1. scandium iridium ruthenium arsenide (Sc2IrRu3As4) (C222): SevenNet-0 (machine-learned potential) (remark: doubtful: the cell and its end members may not have kept one structure) ΔH_mix relative to ScRu2As2 (I4/mmm) and ScIr2As2 (I4/mmm) -6.471 meV atom⁻¹